First-principles data

a-InGaO (In:Ga = 1:1), Ga atom (bonded to 4 O at 1.80 to 1.93 Å), no defects, quench #2 by HSE06 on r²SCAN geometries (remark: such values missed their lab check; a learned potential made the glass; the sign means little, as η is near 1) → ⁷¹Ga quadrupole coupling constant (C_Q) -22.9 MHz
low-density amorphous InGaZnO4 (5.24 g/cm³), Ga atom (bonded to 4 O at 1.80 to 1.93 Å), no defects, quench #3 by r²SCAN with semicore states (remark: such values missed their lab check; a learned potential made the glass) → ⁷¹Ga quadrupole coupling constant (C_Q) 20.5 MHz
amorphous In-Ga-Zn oxide (In:Ga:Zn = 4:2:3), Ga atom (bonded to 4 O at 1.79 to 1.94 Å), defect-free, quenched sample 5 by r²SCAN (remark: such values missed their lab check; a learned potential made the glass) → ⁷¹Ga quadrupole coupling constant (C_Q) -23.4 MHz, quadrupolar asymmetry 0.87
amorphous phase of In-Ga-Zn-O with 1:3:2 cation stoichiometry, Ga atom (bonded to 4 O; 2.78 Å from the defect) at an O vacancy (charge +2; the missing O was bonded to 1 Ga and 2 Zn; nearest metals Zn at 2.4 Å, Zn at 2.6 Å, Ga at 2.8 Å, Ga at 3.4 Å and Ga at 3.4 Å) by LAK on r²SCAN geometries (remark: such values missed their lab check; a learned potential made the glass) → ⁷¹Ga quadrupole coupling constant (C_Q) 32.5 MHz
amorphous phase of In-Ga-Zn-O with 1:4:1 cation stoichiometry, Ga atom (bonded to 4 O at 1.83 to 1.95 Å), no defects, quench #2 by r²SCAN with semicore states (remark: such values missed their lab check; a learned potential made the glass; the sign means little, as η is near 1) → ⁷¹Ga quadrupole coupling constant (C_Q) 18.4 MHz
a-GaZnO (Ga:Zn = 5:1), Ga atom (bonded to 4 O at 1.81 to 1.87 Å), no defects, quench #1 by r²SCAN (remark: such values missed their lab check; a learned potential made the glass; the sign means little, as η is near 1) → ⁷¹Ga quadrupole coupling constant (C_Q) -11.0 MHz, quadrupolar asymmetry 0.90
amorphous Ga2O3, Ga atom (bonded to 5 O; 3.21 Å from the defect) at interstitial H (charge -1; as a hydroxyl; nearest metals Ga at 2.4 Å, Ga at 2.5 Å, Ga at 2.5 Å, Ga at 2.6 Å and Ga at 2.9 Å) by HSE06 on r²SCAN geometries (remark: such values missed their lab check; a learned potential made the glass; metals trap two of the electrons, and in HSE06 such forms are almost never as stable as charge +1) → ⁷¹Ga quadrupole coupling constant (C_Q) -7.9 MHz
amorphous phase of In-Ga-Zn-O with 2:1:1 cation stoichiometry, Ga atom (bonded to 5 O; 3.90 Å from the defect) at an O vacancy holding one H (charge +1; as H on metal; the missing O was bonded to 1 In, 1 Ga and 2 Zn; nearest metals In at 1.9 Å, Zn at 2.0 Å, Zn at 2.1 Å, Ga at 2.2 Å and Ga at 3.6 Å) by HSE06 on r²SCAN geometries (remark: such values missed their lab check; a learned potential made the glass) → ⁷¹Ga quadrupole coupling constant (C_Q) 16.3 MHz
amorphous phase of In-Ga-Zn-O with 2:1:2 cation stoichiometry, Ga atom (bonded to 4 O; 2.90 Å from the defect) at interstitial H (charge +1; as a hydroxyl; nearest metals In at 2.5 Å, Zn at 2.7 Å, In at 2.8 Å, Ga at 2.9 Å and In at 3.1 Å) by r²SCAN (remark: such values missed their lab check; a learned potential made the glass) → ⁷¹Ga quadrupole coupling constant (C_Q) -14.9 MHz, quadrupolar asymmetry 0.38
amorphous In-Ga-Zn oxide (In:Ga:Zn = 1:2:1), Ga atom (bonded to 5 O at 1.90 to 2.02 Å), defect-free, quenched sample 4 by LAK on r²SCAN geometries (remark: such values missed their lab check; a learned potential made the glass) → ⁷¹Ga quadrupole coupling constant (C_Q) -13.9 MHz
a-InGaO (In:Ga = 1:5), Ga atom (bonded to 4 O; 3.93 Å from the defect) at an O vacancy (charge 0; the missing O was bonded to 1 In and 2 Ga; nearest metals In at 1.5 Å, Ga at 1.8 Å, Ga at 2.5 Å, Ga at 3.4 Å and Ga at 3.7 Å) by LAK on r²SCAN geometries (remark: such values missed their lab check; a learned potential made the glass; the sign means little, as η is near 1) → ⁷¹Ga quadrupole coupling constant (C_Q) -27.0 MHz
amorphous phase of In-Ga-Zn-O with 1:3:6 cation stoichiometry, Ga atom (with a share of the trapped electrons; neighbours O at 1.84, 1.85 and 2.02 Å; nearest metal Ga at 2.51 Å; 1.67 Å from the defect) at an O vacancy (charge 0; the missing O was bonded to 1 In, 2 Ga and 1 Zn; nearest metals Ga at 1.7 Å, Ga at 1.7 Å, Zn at 1.8 Å, In at 2.7 Å and Ga at 3.2 Å) by HSE06 on r²SCAN geometries (remark: such values missed their lab check; a learned potential made the glass) → ⁷¹Ga quadrupole coupling constant (C_Q) 30.9 MHz, quadrupolar asymmetry 0.25
amorphous phase of In-Ga-Zn-O with 4:1:1 cation stoichiometry, Ga atom (bonded to 5 O at 1.88 to 2.11 Å), no defects, quench #3 by r²SCAN with semicore states (remark: such values missed their lab check; a learned potential made the glass; the sign means little, as η is near 1) → ⁷¹Ga quadrupole coupling constant (C_Q) -6.6 MHz
a-InGaO (In:Ga = 3:1), Ga atom (neighbours O at 1.87, 1.91, 1.95, 1.95 and 2.04 Å; nearest metal In at 2.99 Å; 2.52 Å from the defect) at interstitial H (charge +1; as a hydroxyl; nearest metals Ga at 2.4 Å, In at 2.5 Å, Ga at 2.5 Å, In at 2.6 Å and In at 3.3 Å) by HSE06 on r²SCAN geometries (remark: such values missed their lab check; a learned potential made the glass) → ⁷¹Ga quadrupole coupling constant (C_Q) 13.2 MHz, quadrupolar asymmetry 0.40
amorphous phase of In-Ga-Zn-O with 1:1:4 cation stoichiometry, Ga atom (bonded to 4 O; 3.75 Å from the defect) at interstitial H (charge -1; as H on metal; nearest metals Zn at 1.7 Å, In at 2.0 Å, Zn at 2.4 Å, Zn at 3.1 Å and Ga at 3.3 Å) by LAK on r²SCAN geometries (remark: such values missed their lab check; a learned potential made the glass; usually not the lowest form at this charge) → ⁷¹Ga quadrupole coupling constant (C_Q) 21.6 MHz
amorphous phase of In-Ga-Zn-O with 2:2:1 cation stoichiometry, Ga atom (bonded to 4 O at 1.82 to 1.92 Å), no defects, quench #7 by r²SCAN (remark: such values missed their lab check; a learned potential made the glass) → ⁷¹Ga quadrupole coupling constant (C_Q) -25.6 MHz, quadrupolar asymmetry 0.18
amorphous In-Ga-Zn oxide (In:Ga:Zn = 3:2:1), Ga atom (bonded to 4 O; 3.70 Å from the defect) at an O vacancy (charge 0; the missing O was bonded to 2 In and 2 Ga; nearest metals In at 1.9 Å, Ga at 2.2 Å, In at 2.3 Å, Ga at 2.4 Å and In at 2.9 Å) by LAK on r²SCAN geometries (remark: such values missed their lab check; a learned potential made the glass) → ⁷¹Ga quadrupole coupling constant (C_Q) 23.7 MHz